Simulation summary

Crystal & Symmetry & Theory & Remark & Energy of formation [eV/atom] \\
\hline
SnPtS4 & P2/m & LDA & doubtful: it includes the strain energy of another functional's geometry & -0.6 \\